## TaMoO [Pmn21]
r2SCAN results
remark: the magnetic order is undecided
magnetic moment: 0.00 μB per atom

## FeCoCu2Be3 [No. 63]
r2SCAN results
remark: the magnetic order is undecided
magnetic moment: 0.30 μB per atom

## Ti2ReO6 [No. 14]
r²SCAN+U results
magnetic moment: 0.00 μB per atom

## Cu2GeSb2S6 [P-42m]
optB86b-vdW results
magnetic moment: 0.00 μB per atom

## FeCoAl3 [No. 99]
r2SCAN results
magnetic moment: 0.01 μB per atom

## ZrNiAg2 [No. 2]
r2SCAN results
magnetic moment: 0.00 μB per atom

## Na4CdOF4 [No. 129]
r2SCAN results
magnetic moment: 0.00 μB per atom

## BaMgWO5 [No. 2]
r2SCAN results
magnetic moment: 0.00 μB per atom

## Bi2NiHfO6 [No. 14]
r²SCAN+U+rVV10 results
magnetic moment: 0.00 μB per atom

## KSr2RuNb2O9 [No. 10]
PBEsol results
magnetic moment: 0.00 μB per atom

## NaMn2ScO4 [No. 166]
r²SCAN+U results
magnetic moment: 0.00 μB per atom

## Hf2Si3Bi2 [P1]
r²SCAN+rVV10 results
magnetic moment: 0.00 μB per atom

## MnF3 [P212121]
r²SCAN+U+rVV10 results
magnetic moment: 1.00 μB per atom

## iron(III) oxyfluoride [No. 194]
r²SCAN+U results
magnetic moment: 0.00 μB per atom

## AgCuAl2S4 [Pc]
r2SCAN results
magnetic moment: 0.00 μB per atom

## Ga2SiTe5 [No. 9]
r²SCAN+rVV10 results
magnetic moment: 0.00 μB per atom

## ReMn [No. 26]
r2SCAN results
magnetic moment: 0.00 μB per atom

## Al2Sn3N4 [Pm]
r²SCAN+rVV10 results
magnetic moment: 0.00 μB per atom

## Zr2TiMo4CrN3 [P4/mmm]
r2SCAN results
remark: the magnetic order is undecided
magnetic moment: 0.00 μB per atom

## CrO(PO4) [No. 62]
r²SCAN+U results
magnetic moment: 0.00 μB per atom

## Mg2MnVO4 [No. 166]
r²SCAN+U results
magnetic moment: 0.00 μB per atom

## tribarium dinitride [No. 12]
r2SCAN results
magnetic moment: 0.00 μB per atom

## rock-salt lanthanum monophosphide
r²SCAN+rVV10 results
magnetic moment: 0.00 μB per atom

## Ba7Ir2O12(O2) [No. 5]
r2SCAN results
magnetic moment: 0.00 μB per atom

## Cu5AlO4 [No. 1]
r2SCAN results
magnetic moment: 0.00 μB per atom

## MnZnAl2 [No. 139]
r2SCAN results
magnetic moment: 0.00 μB per atom

## CuO [Pbcm]
r²SCAN+U results
magnetic moment: 0.00 μB per atom

## Cs2PtI2Cl4 [No. 139]
r²SCAN+rVV10 results
magnetic moment: 0.00 μB per atom

## W3SiN5 [No. 160]
r2SCAN results
magnetic moment: 0.00 μB per atom

## Ti3BO [Cmcm]
PBEsol results
magnetic moment: 0.00 μB per atom

## CrHf3N5 [P-6m2]
r2SCAN results
magnetic moment: 0.00 μB per atom

## BiIrO3 [No. 11]
r²SCAN+rVV10 results
magnetic moment: 0.00 μB per atom